Computed values

| compound | space group | method | longitudinal speed of sound in a polycrystal [km/s] | transverse speed of sound in a polycrystal [km/s] | elastic Debye temperature [K] |
|---|---|---|---|---|---|
| cubic Ba₂AlBiO₆ | Fm-3m, cubic | PBEsol | 5.893 | 3.475 | 483.6 |